DFT results

compound	case	method	remark	C_Q(¹⁷O) [MHz]
amorphous InGaZnO$_{4}$ generated with a cooling rate of 3 K/ps	O atom (bonded to 3 In and 1 Ga at 1.92 to 2.28 Å), pristine, quenched model 8	HSE06 on r2SCAN geometries	such values missed their lab check; a learned potential made the glass	-1.68